Task: estimate the r²SCAN+rVV10 result for the band of the antisymmetric N-H stretch of hydrogen-bonded NH2 bonded to Al (one mode per cell) at the reacting site after the step N-H* + Hf(NMe2)4 → N-Hf(NMe2)3* + HNMe2 on AlN(10$\bar{1}$0) slab with a single H adsorbed on every top-layer N and a single NH$_{2}$ on every top-layer Al (0.9 nm² cell) (remark: the product may have lower forms).
Answer: hydrogen-bond length from H to C 2.60 Å